Nd2Rh3Al9 in Cmcm was studied in DFT-PBEsol, where its G-modulus equals 78 GPa and its elastic modulus equals 192 GPa.
The (110) surface of ZrNbO4 in C2/m was studied in DFT-r2SCAN, where its surface formation energy equals 0.94 J m⁻².
AgCuHgSiS4 in I-4 (temperature: 300) was studied in Boltzmann equation in the hybrid HSE06, where its HSE06-BTE ⟨κ_l⟩ at 300 K equals 1.12 W m-1 K-1, its lattice thermal conductivity along the least conductive direction at 300 K (BTE, HSE06) equals 0.81 W m-1 K-1, its lattice thermal conductivity anisotropy ratio κ_max/κ_min at 300 K (BTE, HSE06) equals 1.56, its mean relative phonon linewidth at 300 K (BTE, HSE06) equals 5.15 % and its coherence fraction κ_C/κ_L at 300 K (HSE06, BTE) equals 11.85 %.
AlSnBi in I4mm was studied in r2SCAN+rVV10, where its formation enthalpy equals 0.23 eV/atom.